Calculations on W on Hf's site next to interstitial H in monoclinic HfO2 (P21/c) (net spin 1 μB at charge +2 and 2 μB at charge +1, in a metastable form at charge +1) with HISS (remark: the pair isn't bound at some charges; the host also self-traps holes; such values missed their lab check) yield a vertical emission energy for radiative capture of a hole by the defect in charge state +1 of 2.65 eV and a vertical excitation energy from the VBM to the defect level, initial charge state +2 of 4.78 eV.
With DFT-r2SCAN, we obtain for Mn on Zr's site in monoclinic ZrO2 (P21/c) (net spin 4 μB at charge -1 and 5 μB at charge -2) (remark: such energies were too low in their lab check) a vertical PL energy, conduction band electron captured by the defect at q = -1 of 0.41 eV and a vertical electron photoionization energy of the defect in charge state -2 of 2.99 eV.
With DD-r2SCAN, we obtain for the (C_{N}–v_{N}) defect complex in β-silicon nitride (on N bonded to 3 Si at 1.73 Å on average and N bonded to 3 Si at 1.74 Å on average, magnetization 1 μB per cell at charge +1 and 0 μB per cell at charge 0, not the lowest-energy form at charge +1) (remark: one charge is never the lowest (negative U); such values missed their lab check) a vertical PL energy, conduction band electron captured by the defect at q = +1 of 4.24 eV, a vertical electron photoionization energy of the defect in charge state 0 of 6.39 eV, a vertical emission energy for radiative capture of a hole by the defect in charge state 0 of 0.56 eV and a vertical excitation energy from the VBM to the defect level, initial charge state +1 of 2.71 eV.
Calculations on the (Si_{Al}–H_{i}) defect complex in α-aluminum oxide (net magnetization 1 μB (q = +1), 0 μB (q = 0), metastable geometry for q = +1) with DFT-HSE06 (remark: one charge is never the lowest (negative U); such energies were too low in their lab check) yield a vertical PL energy, conduction band electron captured by the defect at q = +1 of 1.24 eV, a vertical electron photoionization energy of the defect in charge state 0 of 6.25 eV, a vertical emission energy for radiative capture of a hole by the defect in charge state 0 of 1.86 eV and a vertical excitation energy from the VBM to the defect level, initial charge state +1 of 6.88 eV.
With HISS, we obtain for Ru on Si's site in 4H-SiC (P63mc) (on the hexagonal site of Si, net spin 1 μB at charge +1 and 0 μB at charge 0) (remark: such values missed their lab check) a vertical PL energy, conduction band electron captured by the defect at q = +1 of 2.52 eV, a vertical electron photoionization energy of the defect in charge state 0 of 3.05 eV, a vertical emission energy for radiative capture of a hole by the defect in charge state 0 of 0.64 eV and a vertical excitation energy from the VBM to the defect level, initial charge state +1 of 1.16 eV.
With DFT-HSE06, we obtain for the (Sn_{Ga}–v_{Ga}) defect complex in IGZO (P2/m) (ordered-cation model, N↑ − N↓ equivalent to 1 μB at q = -1 and 0 μB at q = -2) (remark: one charge is never the lowest (negative U); such energies were too low in their lab check) a vertical PL energy, conduction band electron captured by the defect at q = -1 of 0.53 eV, a vertical electron photoionization energy of the defect in charge state -2 of 2.46 eV, a vertical emission energy for radiative capture of a hole by the defect in charge state -2 of 0.56 eV and a vertical excitation energy from the VBM to the defect level, initial charge state -1 of 2.48 eV.
With DFT-HSE06, we obtain for the (Mg_{Ga}–v_{Ga}) defect complex in beta-gallium(III) oxide (C2/m) (on Ga bonded to 4 O at 1.84 Å on average and Ga bonded to 6 O at 2.00 Å on average, magnetization 2 μB per cell at charge -2 and 1 μB per cell at charge -3, not the lowest-energy form at charge -3) (remark: the pair isn't bound at some charges; its two charges lie on unlike sites; such energies were too low in their lab check) a vertical PL energy, conduction band electron captured by the defect at q = -2 of 0.28 eV and a vertical electron photoionization energy of the defect in charge state -3 of 2.83 eV.
With DD-r2SCAN, we obtain for the (Mg_{C}–v_{C}) defect complex in diamond (carbon) (total magnetic moment 3 μB for q = -1 and 2 μB for q = -2) (remark: the spin is unsure; such values missed their lab check) a vertical PL energy, conduction band electron captured by the defect at q = -1 of 2.21 eV, a vertical electron photoionization energy of the defect in charge state -2 of 2.45 eV, a vertical emission energy for radiative capture of a hole by the defect in charge state -2 of 3.14 eV and a vertical excitation energy from the VBM to the defect level, initial charge state -1 of 3.38 eV.
With DFT-HSE06, we obtain for Ag_{Ga} in gallium(III) arsenide (total magnetic moment 2 μB for q = 0 and 1 μB for q = -1) (remark: such energies were too low in their lab check) a vertical PL energy, conduction band electron captured by the defect at q = 0 of 0.94 eV, a vertical electron photoionization energy of the defect in charge state -1 of 1.13 eV, a vertical emission energy for radiative capture of a hole by the defect in charge state -1 of 0.22 eV and a vertical excitation energy from the VBM to the defect level, initial charge state 0 of 0.41 eV.
With DFT-HSE06, we obtain for the (Li_{Ga}–Mg_{Ga}) defect complex in gallium(III) nitride (total magnetic moment 2 μB for q = +1 and 1 μB for q = 0) (remark: the same atoms are lower as another defect; such energies were too low in their lab check) a vertical PL energy, conduction band electron captured by the defect at q = +1 of 1.61 eV and a vertical excitation energy from the VBM to the defect level, initial charge state +1 of 1.60 eV.
With DFT-HSE06, we obtain for Sn_{Hf} in zircon-type hafnium orthosilicate (total magnetic moment 1 μB for q = +1 and 0 μB for q = 0) (remark: such energies were too low in their lab check) a vertical PL energy, conduction band electron captured by the defect at q = +1 of 5.57 eV and a vertical excitation energy from the VBM to the defect level, initial charge state +1 of 1.68 eV.
With DFT-r2SCAN, we obtain for C_{La} in hexagonal lanthana (net magnetization 1 μB (q = -2), 2 μB (q = -3), metastable geometry for q = -2) (remark: one charge is never the lowest (negative U); the same atoms are lower as another defect; the host also self-traps holes; such energies were too low in their lab check) a vertical emission energy for radiative capture of a hole by the defect in charge state -3 of 1.57 eV and a vertical excitation energy from the VBM to the defect level, initial charge state -2 of 3.84 eV.
With DD-r2SCAN, we obtain for Cu_{Ti} in rutile titania (net magnetization 5 μB (q = +2), 4 μB (q = +1), metastable geometry for q = +1) (remark: the same atoms are lower as another defect; depends on the cell's size; such values missed their lab check) a vertical PL energy, conduction band electron captured by the defect at q = +2 of 1.87 eV.